compound, system, functional, remark, "core-level O 1s binding energy (from the vacuum level of the adsorbate-free surface, calibrated to one measured line) [eV]", core-level O 1s binding-energy shift (relative to the substrate's own line) [eV]
α-cristobalite SiO2(101) with 4.9 single silanols per nm², "O atom (in C4FeO4; bonded to C; O-C 1.15 Å; one of 2 alike) of the adsorbed product of the step Fe(CO)5 → Fe(CO)4* + CO, coverage 0.61 per nm²", HSE06 ΔSCF on r2SCAN+rVV10 geometries, "its lab check passed, but had no case like this; the product may have lower forms; less sure, as electrons probably drifted into a level that the hole pulls down", 538.55, 0.60